crystal & symmetry & theory & result \\
\hline
Sr$_3$NiGa$_2$ & No. 62 & r2SCAN & strontium 4d density of states at the Fermi energy per eV per strontium atom 0.58; nickel 3d density of states at the Fermi energy per eV per nickel atom 0.66; gallium 4s density of states at the Fermi energy per eV per gallium atom 0.025; gallium 4p density of states at the Fermi energy per eV per gallium atom 1.21 \\
Fe$_4$Ni$_7$Pt & No. 2 & r2SCAN & bulk resistivity times mean free path along the axis where the product is largest 13.2 ×10⁻¹⁶ Ω m²; degree of spin polarization of the current 82 % \\
Ta$_2$NiB$_2$ & No. 71 & r2SCAN & compression modulus 289 GPa \\
C$_{15}$H$_{11}$IO$_2$S & No. 2 & r²SCAN+rVV10 & E_above_hull 240 meV per atom; cohesive energy 5.11 eV atom⁻¹; calculated density 1.93 g/cm3; formation energy E$_f$ calculated with spin–orbit coupling (SOC) -0.053 eV atom⁻¹ \\
NaPbF$_5$ & No. 15 & r2SCAN & calculated minimum vertical gap between the valence and conduction bands 3.61 eV; calculated SOC-corrected band gap 3.64 eV \\
Rb$_5$KF$_5$ & No. 12 & r²SCAN+rVV10 & magnetization 0.038 T; electron spin polarisation at ε$_F$ 45 % \\
Zn$_3$Fe$_9$(PO$_4$)$_8$ & No. 2 & r²SCAN+U shifted to the HSE06 gap & E$_{onset}$ (direct absorption, α = 1/μm) 4.28 eV; calculated absorption onset relative to the band gap 0.53 eV; E$_{onset}$ (direct absorption, α = 10/μm) 6.09 eV; absorption coefficient at 589 nm from direct transitions 0.00 per μm; ideal solar conversion efficiency of a 0.5 micron thick PV cell without phonon-assisted absorption 0.0 % \\
Rh3Pt8Cu2 & P-1 & r2SCAN & ⟨V$_{Bader}$⟩(Rh) 13.7 Å3; ⟨V$_{Bader}$⟩(Pt) 15.7 Å3; ⟨V$_{Bader}$⟩(Cu) 10.2 Å3 \\
La$_2$Ni$_4$Sb$_3$As & No. 115 & r2SCAN & Fermi-level density of states 0.38 per eV per atom \\
Ba$_3$Al$_2$ZrO$_8$ & No. 164 & r²SCAN with spin–orbit coupling & magnitude of the valence-band spin splitting 0.00 meV; spin-splitting parameter α of the valence band 0.00 eV Å; spin-orbit split-off energy of the conduction band 0.071 eV; CB spin splitting 0.00 meV; linear spin-splitting coefficient of the conduction band 0.00 eV Å \\
Sc2FePt3Si4 & P-4m2 & r2SCAN & mean Fe spin magnetic moment including the spin polarization it induces 2.13 Bohr magnetons \\
Cu$_2$Te$_2$Se$_5$ & No. 12 & r²SCAN+rVV10 & calculated density 5.68 g/cm3 \\